First-principles data

Rb3LiI8 in Cm; HSE06 hybrid DFT; calculated electronic band gap 1.87 eV
WCo$_2$Ga in P4/mmm; HSE06 hybrid DFT; calculated electronic band gap 0.00 eV
BaLaAgS$_3$ in Cmcm, +1.5% uniaxial strain parallel to [001]; DD-RSH-CAM; calculated electronic band gap 3.19 eV
AgCuAl$_2$O$_4$ in P$\bar{6}$m2, biaxially strained by -1% in the (0001) plane; vdW-DF-cx; calculated electronic band gap 1.16 eV
Ca2Rh6GaSnGe2 in P-6m2; rev-vdW-DF2; calculated electronic band gap 0.00 eV
Y$_2$Au$_3$Si in R$\bar{3}$m; HSE12s; calculated electronic band gap 0.00 eV
In$_2$Al in P4/mmm; r2SCAN meta-GGA; calculated electronic band gap 0.00 eV
epsilon1-copper germanide, biaxially strained by -1.5% in the (001) plane; GGA-PBEsol; calculated electronic band gap 0.00 eV